Formula & Symmetry & Method & Formation energy [eV atom⁻¹] \\
\hline
intermetallic La$_4$NiBe & Amm2, No. 38 & DFT (r2SCAN) & -0.04 \\